We ran r²SCAN+rVV10 on the (001) face of Ga2Y4O9 in P21/c, No. 14 (remark: perhaps lowered by a distortion) and found that its surface energy per unit area is 1.49 J m-2. We ran r²SCAN+rVV10 on the (102) face of GaHg2CuTe4 in I-42m, No. 121 and found that its surface energy per unit area is 0.37 J m-2. When the (112) face of Cu2BaSb2 in P4/nmm, No. 129 is calculated with r2SCAN meta-GGA, the surface energy per unit area is 0.54 J m-2. When the (1-10) face of TaBiO4 in P-1, No. 2 is calculated with r2SCAN meta-GGA, the surface energy per unit area is 0.79 J m-2. When the (10-14) face of ordered In1.5Ga0.5O3 in R3, No. 146 is calculated with r²SCAN+rVV10 (remark: may be polar), the surface energy per unit area is 1.72 J m-2. When the (111) surface of La3ZnO in Pm-3m is calculated with r²SCAN+rVV10, the surface energy per unit area is 1.15 J m-2. We ran r2SCAN meta-GGA on the (001) face of HfRhLiO4 in Imma, No. 74 and found that its surface energy per unit area is 1.37 J m-2. We ran r²SCAN+rVV10 on the (001) face of ordered Sc0.125Al0.875N in Cm, No. 8 and found that its surface energy per unit area is 2.23 J m-2. When the (001) face of ZnSr2S3 in Pnma, No. 62 is calculated with r2SCAN meta-GGA, the surface energy per unit area is 0.52 J m-2. When the (131) face of CuTb2KTe4 in Cmcm, No. 63 is calculated with r2SCAN meta-GGA, the surface energy per unit area is 0.41 J m-2. We ran r2SCAN meta-GGA on the (010) face of W3Nb5Na3K5O24 in P1, No. 1 and found that its surface energy per unit area is 0.87 J m-2. When the (101) face of Pt2GdO4 in I41/a, No. 88 is calculated with r2SCAN meta-GGA, the surface energy per unit area is 1.63 J m-2. We ran r2SCAN meta-GGA on the (20-21) face of Mn6LuGe6 in P6/mmm, No. 191 and found that its surface energy per unit area is 1.48 J m-2. When the (30-31) face of ordered Hf0.75Zr0.25 in P63/mmc, No. 194 is calculated with r2SCAN meta-GGA, the surface energy per unit area is 1.95 J m-2. When the (11-26) face of V3N2 in R-3c, No. 167 is calculated with r2SCAN meta-GGA, the surface energy per unit area is 2.45 J m-2. We ran r2SCAN meta-GGA on the (201) face of ordoñezite (ZnSb2O6) and found that its surface energy per unit area is 1.41 J m-2. We ran r2SCAN meta-GGA on the (010) face of CrK2O4 in Pnma, No. 62 (non-spin-polarized) and found that its surface energy per unit area is 0.32 J m-2. We ran r2SCAN meta-GGA on the (10-11) face of Nb2ScB6 in P6/mmm, No. 191 and found that its surface energy per unit area is 2.99 J m-2. We ran r²SCAN+rVV10 on the (110) surface of AgAlSnSe4 in I-4 and found that its surface energy per unit area is 0.68 J m-2. When the (110) face of cubic perovskite TiSrO3 is calculated with r²SCAN+rVV10 (remark: may be polar), the surface energy per unit area is 3.95 J m-2. When the (114) face of SnInAgSe4 in I-4, No. 82 is calculated with r²SCAN+rVV10, the surface energy per unit area is 0.63 J m-2. When the (110) surface of BaIn2Al2 in I4/mmm is calculated with r2SCAN meta-GGA, the surface energy per unit area is 0.78 J m-2. We ran r2SCAN meta-GGA on the (221) face of Ni4ScP2 in P42/mnm, No. 136 (non-spin-polarized) and found that its surface energy per unit area is 1.78 J m-2. We ran r2SCAN meta-GGA on the (211) face of CdCu2Sm2 in P4/mbm, No. 127 and found that its surface energy per unit area is 1.08 J m-2.